{"formula": "methylated amorphous SiO2 (a model of SiOCH), with 2.8 Si-CH3 and 1.4 OH per nm², carrying the product of O-H* + Ru(cymene)(chd) → O-Ru(cymene)(chd·H)*", "case": "reaction Ru(cymene)(chd·H)* + H2 → RuH(cymene)* + chd·H2, 1.45 nm² cell", "xc": "ωB97M-V//r2SCAN+rVV10", "remark": "not checked against measurements; a higher saddle may lie on the way; a lower path may exist; one patch of a glass that a learned potential made; the slab may have a lower form", "activation barrier (from the adsorbed state) [eV]": 0.80, "transition-state energy (relative to the separated reactants) [eV]": 0.70}
{"formula": "amorphous HfO2 with 6.7 OH per nm²", "case": "reaction O-H* + SiMe2(NMe2)2 → O-SiMe2(NMe2)* + HNMe2 (SiMe2(NMe2)2 = bis(dimethylamino)dimethylsilane), 1.19 nm² cell", "xc": "HSE06-D3(BJ)//r2SCAN+rVV10", "remark": "r2SCAN+rVV10 missed its lab check on barriers; one patch of a glass that a learned potential made", "activation barrier (from the adsorbed state) [eV]": 0.81, "transition-state energy (relative to the separated reactants) [eV]": -0.54}
{"formula": "otherwise clean Ge(001)-2×1", "case": "reaction PH2* → PH* + H* (decomposition of an adsorbed fragment; the group's H moves to a surface Ge atom that is two bonds from its site, and its P atom bonds to a surface Ge atom that is two bonds from its site) at the two atoms of one dimer (Ge-PH2 and Ge-H), 2.56 nm² cell", "xc": "HSE06-D3(BJ)//r2SCAN+rVV10", "remark": "r2SCAN+rVV10 missed its lab check on barriers; a bare dimer is flat rather than buckled in some state; a spin crossing wasn't calculated", "activation barrier [eV]": 1.38, "reverse barrier [eV]": 0.76}
{"formula": "Na2Si2O5 in non-crystalline form", "case": "reaction Si-O + H2O → Si-OH + H-O of one molecule with one Si-O bond, at one 1.67 Å bond picked for a low product, with the attacked Si bonded to 4 O, and the leaving O to 2 Si and 1 Na at angles of 92° and 150° to the bond", "xc": "r2SCAN+rVV10", "remark": "barely checked against measurements; a learned potential made the glass; other bonds change too; probably about 0.2 eV too low, to judge by coupled cluster on molecules; the search is unsure in glasses with a metal; includes the molecule's move from another atom, where it may react more easily", "activation barrier (from the molecule's lowest state beside the bond) [eV]": 0.83}
{"formula": "(110)-oriented rutile TiO2 with a bare surface", "case": "etch step CH3Cl(g) → CH3 (on 1 O) + Cl (on 1 Ti) (CH3Cl breaking its C-Cl bond), 1.15 nm² cell", "xc": "r2SCAN+rVV10", "remark": "not checked against measurements; sensitive to the slab's thickness", "activation barrier (from the adsorbed state) [eV]": 1.70, "transition-state energy (relative to the separated reactants) [eV]": 0.99, "reverse barrier [eV]": 2.36, "overall barrier (largest rise from any state to a later one) [eV]": 1.70}
{"formula": "H-precovered GaN(0001), reaction site excepted", "case": "reaction GaCl3(g) + NH2* → NH(GaCl2)* + HCl(g) (exchange with a surface group; the two bonds swap partners) at a surface Ga atom, H on three top atoms in four, a neighbouring Ga bears H, 1.05 nm² cell", "xc": "RPBE//r2SCAN+rVV10", "remark": "not checked against measurements; the surface rearranged as it relaxed", "activation barrier (from the adsorbed state) [eV]": 1.71, "transition-state energy (relative to the separated reactants) [eV]": 0.44, "reverse barrier (from the adsorbed products) [eV]": 0.09, "overall barrier (largest rise from any state to a later one, desorption included) [eV]": 1.71}
{"formula": "amorphous Si3N4, surface groups: 4.3 NH2/nm² + 4.3 NH/nm²", "case": "reaction N-H* + SiH(NMe2)3 → N-Si(NMe2)3* + H2 (SiH(NMe2)3 = tris(dimethylamino)silane), 1.16 nm² cell", "xc": "rev-vdW-DF2//r2SCAN+rVV10", "remark": "r2SCAN+rVV10 missed its lab check on barriers; its edge-sharing tetrahedra may be unusually reactive; one patch of a glass that a learned potential made; the adsorbed and transition states count from slightly different forms of the surface; the slab has a lower form", "activation barrier (from the adsorbed state) [eV]": 1.85}
{"formula": "otherwise H-terminated Si(001)-(2×1)", "case": "reaction Si2H6(g) → SiH3* + SiH3* (dissociative adsorption; SiH3 goes to the P atom and SiH3 to the Si atom) at the two atoms of one dimer (bare Si and bare P), 2.36 nm² cell", "xc": "r2SCAN+rVV10", "remark": "this method missed its lab check on barriers", "activation barrier (from the adsorbed state) [eV]": 0.50, "transition-state energy (relative to the separated reactants) [eV]": 0.10, "reverse barrier [eV]": 0.99, "overall barrier (largest rise from any state to a later one) [eV]": 0.50}
{"formula": "bare (100) face of TiN", "case": "reaction GaMe3 → GaMe2* + Me* (GaMe3 = trimethylgallium), 1.16 nm² cell", "xc": "optB88-vdW//r2SCAN+rVV10", "remark": "r2SCAN+rVV10 missed its lab check on barriers; the saddle may be that of another motion", "activation barrier (from the adsorbed state) [eV]": 1.26, "transition-state energy (relative to the separated reactants) [eV]": -0.06}
{"formula": "Si(111):H (1 H per top Si)", "case": "etch step (*Si)SiH(OH)2 + HCl(g) → *SiH + SiHCl(OH)2(g) (HCl breaking the last Si-Si back bond), 1.15 nm² cell", "xc": "HSE06-D3(BJ)//r2SCAN+rVV10", "remark": "r2SCAN+rVV10 missed its lab check on barriers", "activation barrier (from the adsorbed state) [eV]": 1.35, "transition-state energy (relative to the separated reactants) [eV]": 1.03, "reverse barrier (from the adsorbed products) [eV]": 2.01}
{"formula": "Si0.5Ge0.5(100)-(2×1), with one H on each dimer atom", "case": "reaction Ge-H* + Si2H6 → Ge-SiH2(SiH3)* + H2, 1.22 nm² cell", "xc": "ωB97M-V//r2SCAN+rVV10", "remark": "r2SCAN+rVV10 missed its lab check on barriers; one random arrangement of the alloy", "activation barrier (from the adsorbed state) [eV]": 2.28, "transition-state energy (relative to the separated reactants) [eV]": 1.78}
{"formula": "bare AlAs(110) surface", "case": "reaction AsH3(g) → AsH2* + H* (dissociative adsorption; AsH2 goes to the Al atom and H to the As atom) at two bonded surface atoms (bare Al and bare As), 1.36 nm² cell", "xc": "rev-vdW-DF2//r2SCAN+rVV10", "remark": "r2SCAN+rVV10 missed its lab check on barriers; a higher saddle may lie on the way", "activation barrier (from the adsorbed state) [eV]": 0.99, "transition-state energy (relative to the separated reactants) [eV]": 0.32, "reverse barrier [eV]": 0.53}
{"formula": "hydroxylated ZrO2(-111) in the monoclinic phase, with 4.5 bridging OH/nm²", "case": "reaction SiMe2(NMe2)2 → SiMe2(NMe2)* + NMe2* (SiMe2(NMe2)2 = bis(dimethylamino)dimethylsilane), 1.33 nm² cell", "xc": "HSE06-D3(BJ)//r2SCAN+rVV10", "remark": "r2SCAN+rVV10 missed its lab check on barriers; a lower path may exist; includes a rearrangement of the surface", "activation barrier (from the adsorbed state) [eV]": 1.75}
{"formula": "OH-covered 4H-SiC(0001) (one OH on each outermost Si)", "case": "etch step (*C)3Si(OH) + HBr(g) → (*C)2SiBr(OH) + *CH (HBr breaking the Si-C back bond), 0.98 nm² cell", "xc": "r2SCAN+rVV10", "remark": "this method missed its lab check on barriers; on the hexagonally stacked one of this polytype's two terraces", "activation barrier (from the adsorbed state) [eV]": 3.71, "transition-state energy (relative to the separated reactants) [eV]": 3.39, "reverse barrier (from an intermediate) [eV]": 0.74, "overall barrier (largest rise from any state to a later one) [eV]": 3.71}
{"formula": "amorphous Al2O3 with 7.2 OH per nm²", "case": "reaction O-H* + CoCp(CO)2 → O-Co(CO)2* + CpH (CoCp(CO)2 = dicarbonyl(cyclopentadienyl)cobalt), 1.11 nm² cell", "xc": "optB88-vdW//r2SCAN+rVV10", "remark": "r2SCAN+rVV10 missed its lab check on barriers; includes a surface proton's move; one patch of a glass that a learned potential made; the slab has a lower form", "activation barrier (from the adsorbed state) [eV]": 1.31}
{"formula": "clean Cu(111) surface", "case": "reaction tBuCOOH → C5H9O2* + H* (by C-H scission; tBuCOOH = pivalic acid), 0.88 nm² cell", "xc": "RPBE//r2SCAN+rVV10", "remark": "r2SCAN+rVV10 missed its lab check on barriers", "activation barrier (from the adsorbed state) [eV]": 2.14, "transition-state energy (relative to the separated reactants) [eV]": 2.41}